DFT results

compound	space group	case	theory	remark	result
N_O near the a-Al2O3/a-InGa3Zn2O8 interface	-	within a-Al2O3, 5.2 Å beyond interface 1, first shell of 4 Al	HSE	one site in one model; includes a wider rearrangement of the stack; not converged with the cell's size; this method missed its lab check; includes rebonding	mass-weighted displacement ΔQ between the charge states (+3/+1) 16.7 amu^½ Å
α-alumina	-	complex formed by a F-for-O substitution and interstitial H, M_tot = 1 μ_B at q = -1, M_tot = 0 μ_B at q = -2, metastable state at q = -1	HISS	one charge is never the lowest (negative U); it has rearranged away from the named sites	mass-weighted displacement ΔQ between the charge states (-1/-2) 3.43 amu^½ Å; largest displacement of an atom between the charge states (-1/-2) 0.47 Å
S_O near the a-HfO2/monolayer MoS2 interface	-	within a-HfO2, 5.5 Å beyond interface 2, first shell of 3 Hf	HSE06+D3(BJ)	one site in one model; a metastable level; not converged with the cell's size; its depth differs with its charge; this method missed its lab check; includes rebonding	mass-weighted displacement ΔQ between the charge states (+4/+3) 15.8 amu^½ Å
rutile SnO2	P42/mnm	Fe on Sn's site, net spin 4 μB at charge 0 and 5 μB at charge -1	DD-r²SCAN	-	mass-weighted displacement ΔQ between the charge states (0/-1) 1.56 amu^½ Å; largest displacement of an atom between the charge states (0/-1) 0.12 Å
α-quartz silica	-	complex formed by a B-for-Si substitution and a P-for-Si substitution, M_tot = 1 μ_B at q = -1, M_tot = 0 μ_B at q = -2, metastable state at q = -2	r²SCAN	one charge is never the lowest (negative U); the pair isn't bound at some charges	mass-weighted displacement ΔQ between the charge states (-1/-2) 4.02 amu^½ Å; largest displacement of an atom between the charge states (-1/-2) 0.56 Å
interstitial O near the interface of HfO2/SiO2 on Si(001)	-	0.9 Å into the amorphous HfO2 from interface 2, the first interface of SiO2 with HfO2, bonded to 1 Hf + 1 O + 1 Si at charge 0, bonded to 1 Hf + 2 Si at charge -2	HSE	one site in one model; one charge is only metastable; includes a wider rearrangement of the stack; the defect moves or rebonds away from this site; not converged with the cell's size; its depth differs with its charge; this method missed its lab check; includes rebonding	mass-weighted displacement ΔQ between the charge states (0/-1) 13.7 amu^½ Å
magnesium oxide (MgO)	-	Nb-for-Mg substitution, spin magnetic moments of 1 and 2 μB in charge states +2 and +1, respectively	HISS	-	mass-weighted displacement ΔQ between the charge states (+2/+1) 1.10 amu^½ Å; largest displacement of an atom between the charge states (+2/+1) 0.12 Å
cubic boron arsenide	F-43m, No. 216	Ti-for-B substitution, M_tot = 0 μ_B at q = +1, M_tot = 1 μ_B at q = 0, metastable state at q = +1	HISS	-	mass-weighted displacement ΔQ between the charge states (+1/0) 0.58 amu^½ Å; largest displacement of an atom between the charge states (+1/0) 0.02 Å
germanium vacancy close to the interface between SiO2 and Si0.75Ge0.25(110) strained to the Si lattice constant	-	depth 2.8 Å in Si0.75Ge0.25 from interface 1, 4 Si nearest neighbours	HSE	one site in one model; the defect moves or rebonds away from this site; its rebonding leaves an atom further out short of a bond; not converged with the cell's size; this method missed its lab check; includes rebonding	mass-weighted displacement ΔQ between the charge states (-1/-3) 15.4 amu^½ Å
4H-silicon carbide	P6_3mc, No. 186	complex formed by a N-for-C substitution and an O-for-C substitution, hh configuration (hexagonal C site + hexagonal C site), total magnetic moment 0 μB for q = +3 and 1 μB for q = +2	HISS	the pair isn't bound at some charges	mass-weighted displacement ΔQ between the charge states (+3/+2) 3.27 amu^½ Å; largest displacement of an atom between the charge states (+3/+2) 0.64 Å
bixbyite indium oxide	Ia-3, No. 206	complex formed by a Sn-for-In substitution and an In-site vacancy, In sites: CN = 6 to O, d_avg = 2.18 Å, and CN = 6 to O, d_avg = 2.19 Å, M = 2 μB (q = +2), 1 μB (q = +1)	HSE	-	mass-weighted displacement ΔQ between the charge states (+2/+1) 2.89 amu^½ Å; largest displacement of an atom between the charge states (+2/+1) 0.16 Å
CuAu-I ordered In0.5Ga0.5As	-	Ag-for-Ga substitution, spin magnetic moments of 1 and 0 μB in charge states -1 and -2, respectively	HSE	-	mass-weighted displacement ΔQ between the charge states (-1/-2) 2.25 amu^½ Å; largest displacement of an atom between the charge states (-1/-2) 0.08 Å
an In vacancy near the interface of pseudomorphic In0.5Ga0.5As on InP(001)	-	8.1 Å into the In0.5Ga0.5As from interface 1, at a site bonded to 4 As	HSE	one site in one model; the defect moves or rebonds away from this site; not converged with the cell's size; this method missed its lab check; includes rebonding	mass-weighted displacement ΔQ between the charge states (+1/-2) 22.7 amu^½ Å
silicon (Si)	-	complex formed by interstitial F and interstitial O, M_tot = 1 μ_B at q = 0, M_tot = 0 μ_B at q = -1, metastable state at q = -1	HISS	one charge is never the lowest (negative U); one charge would lose its carrier to a band	mass-weighted displacement ΔQ between the charge states (0/-1) 1.58 amu^½ Å; largest displacement of an atom between the charge states (0/-1) 0.27 Å
α-beryllium oxide	-	O-site vacancy, spin magnetic moments of 0 and 1 μB in charge states -2 and -3, respectively	HISS	one charge is never the lowest (negative U)	mass-weighted displacement ΔQ between the charge states (-2/-3) 2.63 amu^½ Å; largest displacement of an atom between the charge states (-2/-3) 0.63 Å
cubic Y2O3	Ia-3	vacancy of Y, on the Y site with 6 O neighbours at a mean 2.28 Å, net spin 0 μB at charge -1 and 1 μB at charge -2, in a metastable form at charge -1	HISS	one charge is never the lowest (negative U); a lower electronic state was found; one charge would lose its carrier to a band	mass-weighted displacement ΔQ between the charge states (-1/-2) 2.62 amu^½ Å; largest displacement of an atom between the charge states (-1/-2) 0.16 Å
germanium (Ge)	-	complex formed by a substitutional As dopant and a Ge vacancy, spin magnetic moments of 1 and 0 μB in charge states -2 and -3, respectively	DD-r²SCAN	less sure for a partly filled level; depends on the cell's size	mass-weighted displacement ΔQ between the charge states (-2/-3) 1.50 amu^½ Å; largest displacement of an atom between the charge states (-2/-3) 0.06 Å
A-type lanthanum oxide	-	vanadium-for-La substitution, M_tot = 3 μ_B at q = -1, M_tot = 4 μ_B at q = -2, metastable state at q = -2	r²SCAN	-	mass-weighted displacement ΔQ between the charge states (-1/-2) 2.74 amu^½ Å; largest displacement of an atom between the charge states (-1/-2) 0.12 Å
baddeleyite (zirconia)	-	Sn-for-Zr substitution, spin magnetic moments of 1 and 0 μB in charge states +1 and 0, respectively	HISS	-	mass-weighted displacement ΔQ between the charge states (+1/0) 2.89 amu^½ Å; largest displacement of an atom between the charge states (+1/0) 0.18 Å
oxygen vacancy near the interface of (110)-oriented GaAs with HfO2	-	at 0.0 Å into GaAs off interface 1, the GaAs (110) upper face bordering HfO2, with bonds to 1 Ga and 1 Hf	HSE	one site in one model; this method missed its lab check; includes rebonding	mass-weighted displacement ΔQ between the charge states (0/-2) 14.0 amu^½ Å
ferroelectric orthorhombic hafnium oxide	-	In-for-Hf substitution, spin magnetic moments of 2 and 1 μB in charge states +1 and 0, respectively	r²SCAN	the same atoms are lower as another defect; one charge would lose its carrier to a band	mass-weighted displacement ΔQ between the charge states (+1/0) 2.62 amu^½ Å; largest displacement of an atom between the charge states (+1/0) 0.13 Å
interstitial O near the interface of Hf0.5Zr0.5O2/SiO2 on Si(001)	-	0.1 Å into the amorphous Hf0.5Zr0.5O2 from interface 2, the first interface of SiO2 with Hf0.5Zr0.5O2, bonded to 1 Si + 2 Zr at charge 0, bonded to 1 Si + 2 Zr at charge -2	HSE	one site in one model; one charge is only metastable; the defect moves or rebonds away from this site; its depth differs with its charge; this method missed its lab check; includes rebonding	mass-weighted displacement ΔQ between the charge states (0/-2) 17.2 amu^½ Å
anatase titanium dioxide	I4_1/amd, No. 141	Cu-for-Ti substitution, spin magnetic moments of 5 and 4 μB in charge states +2 and +1, respectively	HISS	the same atoms are lower as another defect	mass-weighted displacement ΔQ between the charge states (+2/+1) 2.51 amu^½ Å; largest displacement of an atom between the charge states (+2/+1) 0.21 Å
wurtzite AlN	P63mc	W on Al's site, net spin 0 μB at charge +3 and 1 μB at charge +2	r²SCAN	-	mass-weighted displacement ΔQ between the charge states (+3/+2) 1.41 amu^½ Å; largest displacement of an atom between the charge states (+3/+2) 0.08 Å
wurtzite GaN	P63mc	Mn on Ga's site next to interstitial H, net spin 3 μB at charge +2 and 4 μB at charge +1	r²SCAN	the pair isn't bound at some charges	mass-weighted displacement ΔQ between the charge states (+2/+1) 1.68 amu^½ Å; largest displacement of an atom between the charge states (+2/+1) 0.13 Å
α-quartz germanium dioxide	-	N-for-O substitution, spin magnetic moments of 2 and 1 μB in charge states +1 and 0, respectively	HISS	the same atoms are lower as another defect	mass-weighted displacement ΔQ between the charge states (+1/0) 4.09 amu^½ Å; largest displacement of an atom between the charge states (+1/0) 0.39 Å
interstitial H atom near the interface of Al2O3 with Al0.25Ga0.75N(0001)	-	a-Al2O3 on N-face Al0.25Ga0.75N(000-1), interface 2, 4.6 Å into the a-Al2O3, 1 O neighbours for q = +1, 2 Al for q = -1	HSE	one site in one model; its depth differs with its charge; this method missed its lab check; includes rebonding	mass-weighted displacement ΔQ between the charge states (+1/-1) 5.3 amu^½ Å
ordered Hf0.5Zr0.5O2	Pc, No. 7	S-for-O substitution, 1Hf+2Zr-coordinated O site (mean 2.11 Å), net spin polarization 0 μB in the 0 charge state and 1 μB in the -1 charge state, 0 state taken in its metastable configuration	HSE	-	mass-weighted displacement ΔQ between the charge states (0/-1) 1.91 amu^½ Å; largest displacement of an atom between the charge states (0/-1) 0.18 Å
interstitial H in the Si2N2O/Si(001) interface region	-	1.0 Å into the Si from interface 1, bonded to 1 Si at charge +1, bonded to 1 Si at charge -1	HSE	one site in one model; one charge is only metastable; includes a wider rearrangement of the stack; its depth differs with its charge; this method missed its lab check; includes rebonding	mass-weighted displacement ΔQ between the charge states (+1/-1) 12.5 amu^½ Å
IGZO (InGaZnO4)	P2/m, No. 10	complex formed by a Si-for-Ga substitution and Zn on the Ga site, cation-ordered structure, total magnetic moment 1 μB for q = +1 and 0 μB for q = 0	r²SCAN	one charge would lose its carrier to a band	mass-weighted displacement ΔQ between the charge states (+1/0) 0.88 amu^½ Å; largest displacement of an atom between the charge states (+1/0) 0.06 Å
cadmium telluride (CdTe)	-	Ti-for-Cd substitution, spin magnetic moments of 1 and 2 μB in charge states +1 and 0, respectively	HSE	-	mass-weighted displacement ΔQ between the charge states (+1/0) 3.06 amu^½ Å; largest displacement of an atom between the charge states (+1/0) 0.10 Å
gallium antimonide (GaSb)	-	Sb-site vacancy, spin magnetic moments of 1 and 0 μB in charge states 0 and -1, respectively	r²SCAN	one charge is never the lowest (negative U); the same atoms are lower as another defect	mass-weighted displacement ΔQ between the charge states (0/-1) 17.00 amu^½ Å; largest displacement of an atom between the charge states (0/-1) 1.07 Å